KTaO₃ (perovskite) ((110) film at +2% biaxial strain, space group Cmm2) was studied in r2SCAN+rVV10 (remark: not checked against measurements), where its mean bond length of K equals 2.837 Å, its shortest bond of K equals 2.779 Å, its effective coordination number of K equals 11.9, its largest displacement of K from its ideal site equals 0.06 Å, its mean bond length of Ta equals 1.997 Å and its shortest bond of Ta equals 1.917 Å.